SCAN0 gives Si2CN4 [No. 41] (+1% biaxial strain in the (001) plane, other dimensions held) a calculated lowest direct bandgap of 6.913 eV. TM predicts that ordered Hg0.2Zn0.8Te [No. 119] (at 4 GPa) (remark: doubtful: the cell isn't fully relaxed) has a calculated lowest direct bandgap of 1.304 eV. r²SCAN predicts that Ti2N2O [I4/mmm] (remark: without LO-TO splitting) has a highest optical phonon frequency at Γ of 777 cm-1. GGA-PBEsol predicts that Ga3Nb3Ti3Zr2Hf [No. 35] has a polycrystalline longitudinal sound velocity of 4.866 km/s, a polycrystalline transverse sound velocity of 2.340 km/s and a Debye temperature (elastic) of 301.7 K.